Computed values

## GaSb(110) surface without adsorbates, reaction Sb(CH3)3(g) → Sb(CH3)2* + CH3* (dissociative adsorption; Sb(CH3)2 goes to the Sb atom and CH3 to the Ga atom) at two bonded surface atoms (bare Ga and bare Sb), 1.58 nm² cell
r2SCAN+rVV10 results
transition-state interatomic distance of the Sb–Sb bond made in the reaction: 3.36 Å
transition-state interatomic distance of the C–Ga bond made in the reaction: 2.08 Å
transition-state interatomic distance of the Sb–C bond broken in the reaction: 2.99 Å
lower bound on ν‡ (imaginary mode, absolute value): 100 cm^-1